Calculated properties

Calculations on gaseous MoCl2(CO)2⁻ (anion of: dicarbonyldichloromolybdenum) with ωB97M-V//ωB97X-D3(BJ) yield a ground-state multiplicity of 2.
With ωB97M-V/SMD//B3LYP-D4, we obtain for aqueous-phase Si–O bond scission in the SiO2 cluster model Si(OH)2F-OSiH3 by HO2⁻ without O–O cleavage in the anion (3 further explicit waters, etchant at 1 mol/L, associative path) (remark: this method missed its lab check) an E_elec(RC) rel. to isolated reactants of -91.0 kJ/mol, a relative electronic energy of TS1 (Si–O bond forming, separated reactants = 0) of -70.1 kJ/mol, a ΔE_el(separated reactants → intermediate adduct) of -97.4 kJ/mol, an electronic energy of TS2 (Si-O bond cleavage) relative to the separated reactants of -31.2 kJ/mol and an E_el(product complex) − E_el(separated reactants) of -61.8 kJ/mol.
With r²SCAN, we obtain for an O atom (bonded to 2 In and 2 Zn; 3.28 Å from the defect) at interstitial H (charge -1; as H on metal; nearest metals In at 1.9 Å, In at 2.3 Å, Ga at 3.2 Å, In at 3.2 Å and In at 3.3 Å) in amorphous InGaZnO4 of low density (5.53 g/cm³) (remark: not checked against measurements; a learned potential made the glass; usually not the lowest form at this charge; without the cell's charged background, about 0.2 eV higher per unit of positive charge; with the core hole its sign may differ) an initial-state ΔBE(O 1s) vs. the O mean in the defect-free film of -0.29 eV and an initial-state ΔBE(O 1s) vs. the same atom without the defect of -0.15 eV.
Calculations on a complex of a substitutional Bi impurity and N in an interstitial position in c-silicon (charge +2) with r²SCAN (remark: such values missed their lab check; one k-point can split like atoms by about 0.3 eV; the frozen core may make Si's shifts 10 to 20% too large) yield an initial-state Si 2p core-level binding energy shift relative to the pristine crystal for an atom 3.7 Å from the defect center (higher value of 2 inequivalent site types at that distance) of 1.12 eV, a Si 2p binding energy shift relative to defect-free bulk in the initial-state approximation (single atom 4.2 Å from the defect centre) of 0.96 eV, a ΔE_B(Si 2p) relative to the perfect crystal (initial state, mean of 2 atoms 4.5 Å from the defect centre) of 0.42 eV, a ΔE_B(Si 2p) relative to the perfect crystal (initial state, mean of 2 atoms 4.8 Å from the defect centre) of 0.31 eV and a Si 2p binding energy shift relative to defect-free bulk in the initial-state approximation (single atom 5.4 Å from the defect centre) of 0.65 eV.
With r2SCAN on r2SCAN+rVV10 geometries, we obtain for a Cl atom (bonded to Ir of the surface) of reacted HCl (split into Cl (on Ir) and H (on Ir)) on Ir(111) slab with a p(2×2) array of O adatoms in threefold fcc positions (¼ monolayer) (coverage 0.98 per nm²) (remark: other products may be lower) a ground-state QTAIM charge of Cl of -0.37 e, a Cl Bader charge (core-hole state, incl. hole charge) of 0.07 e and a core-hole-induced increase in the adsorbate's Bader electron count (overestimates CT) of 0.56.
With r²SCAN, we obtain for oxygen interstitial (O_i) in a-In-Ga-Zn-O with In:Ga:Zn = 3:1:1 (at a site where it rests at charge 0 as a peroxide ion, with O bonded to Ga at 1.89 Å, In at 2.23 Å, and O bonded to Zn at 2.03 Å, In at 2.24 Å, Fermi level at the conduction band minimum, against ½O2) (remark: a learned potential made the glass; not checked against measurements, and a related check on crystals missed; one site in one model) an E_f (q = 0) of 0.45 eV and an E_f (q = -2) of -0.35 eV.
With ωB97M-V//ωB97X-D3(BJ), we obtain for gaseous IrMeCl3 (name: trichloro(methyl)iridium) (remark: not checked against measurements; a ground state's spin is unsure) an EA_ad of 3.48 eV and a vertical electron detachment energy of the anion of 3.68 eV.
With r2SCAN+rVV10//rev-vdW-DF2, we obtain for the reaction Ti(C2H5)CpCl2* → Ti(C2H4)CpCl2* + H* on Al-terminated Al3Ti(110) (remark: this method puts whole depositions too far uphill; a bond is so stretched that an adsorbate may be little more than its pieces) a reaction energy relative to isolated adsorbed species, without coadsorbate interactions of 0.49 eV.
Calculations on HfF4 adsorbed on bare Ru(0001) (coverage 0.99 per nm², intact) with r2SCAN+rVV10 yield a surface deformation energy of 0.14 eV, an energy cost of distorting the adsorbate from its free geometry to its adsorbed geometry of 2.46 eV, an interaction term of the adsorption energy, with adsorbate and surface in their deformed geometries of -4.07 eV, a ΔE_c,nl on adsorption (nonlocal dispersion term) of -0.49 eV, a change in zero-point energy upon adsorption of 0.01 eV and an ω_max of the adsorbate (harmonic) of 640 cm^-1.
With DD-r2SCAN, we obtain for Mg on Hf's site next to interstitial H in HfO2 [Pca21] (in its lowest form at each charge) (remark: not checked against measurements) a ΔV_rel (q = -1, E_F = E_V) of 1.9 Å³, a charge-state -1 relaxation volume, Fermi level pinned to the conduction band edge of 0.1 Å³, a rate of change of the formation energy with equibiaxial tensile strain in (001), charge -1, Fermi level at the top of the valence band of -9 meV/% and a strain coefficient of the formation energy for uniaxial stress along [100], tension positive, charge state q = -1, E_F = VBM of 13 meV/%.
Calculations on a complex of C on the As site and a vacancy on the As sublattice in zinc-blende gallium arsenide (in its lowest form at each charge) with HSE yield an ε(+2/0) − E_VBM at ΔV/V = -1.5% (hydrostatic) of 0.213 eV, an ε(+2/0) − E_VBM at ΔV/V = +1.5% (hydrostatic) of 0.414 eV, a thermodynamic transition level +2/0 above the valence band edge for -2% biaxial strain on (001), in the most stable defect orientation of 0.023 eV, a thermodynamic transition level +2/0 above the valence band edge for +2% biaxial strain on (001), in the most stable defect orientation of 0.304 eV, a Fermi level above E_V at which the stable charge state changes between +2 and 0, for the lowest-energy defect orientation at -1% strain under uniaxial stress along [110] of 0.178 eV and a Fermi level above E_V at which the stable charge state changes between +2 and 0, for the lowest-energy defect orientation at +1% strain under uniaxial stress along [110] of 0.313 eV.
With RPBE//rev-vdW-DF2, we obtain for C–H scission of CpH* to (Cp)* and H* over the RhAl(110) facet terminated by aluminum and rhodium an activation energy from the adsorbed reactant of 1.01 eV and a transition-state energy referenced to the vapour-phase reactant of 0.59 eV.
Calculations on an ordered monolayer of the phosphonic acid C18H39O3P (R-PO(OH)2 → RPO3* + H2, R = octadecyl) on Cu(111) (clean surface) with rev-vdW-DF2 (remark: this kind of calculation missed its lab check; at one density or more, includes a rearrangement of the surface) yield a grafting density giving the lowest per-molecule energy (of 3.64, 4.55 and 5.21) of 4.55 molecules/nm².
Calculations on the reaction 1/2 [Al(N(CH3)2)3]2(g) + RuO4(g) + 11/2 H2(g) → RuAl(s) + 3 HN(CH3)2(g) + 4 H2O(g) with r2SCAN+rVV10//rev-vdW-DF2 (remark: this method missed its lab check, putting depositions too far uphill) yield an electronic energy change of the reaction, ΔE of -6.91 eV, a free energy of reaction, ΔG_r, at 200 °C and a partial pressure of 1 bar for each gas of -6.82 eV, a free energy of reaction, ΔG_r, at 300 °C and a partial pressure of 1 bar for each gas of -6.99 eV and a free energy of reaction, ΔG_r, at 400 °C and a partial pressure of 1 bar for each gas of -7.15 eV.
Calculations on the isolated neutral Kr–W diatomic system (lowest electronic state found, relative to the separate atoms) with scalar-relativistic MP2 (remark: not checked against measurements; lacks spin-orbit coupling, which matters here) yield an energy relative to the separated atoms at R = 1.8 Å of 8.297 eV, an energy relative to the separated atoms at R = 2 Å of 3.976 eV, an energy relative to the separated atoms at R = 2.2 Å of 2.025 eV, an energy relative to the separated atoms at R = 2.4 Å of 0.954 eV, an energy relative to the separated atoms at R = 2.6 Å of 0.456 eV and an energy relative to the separated atoms at R = 2.8 Å of 0.211 eV.
With r²SCAN, we obtain for a Ga atom (bonded to 5 O; 3.86 Å from the defect) at an O vacancy holding two H (charge 0; as two H on metals; the missing O was bonded to 1 In, 2 Ga and 1 Zn; nearest metals Zn at 1.9 Å, Ga at 2.0 Å, In at 2.2 Å, Ga at 3.0 Å and Ga at 3.2 Å) in amorphous In-Ga-Zn oxide (In:Ga:Zn = 1:2:1) (remark: such values missed their lab check; a learned potential made the glass; includes a lasting rearrangement of the glass) a gallium-71 quadrupolar coupling C_Q of 13.3 MHz and an asymmetry parameter of the nuclear quadrupole interaction of 0.50.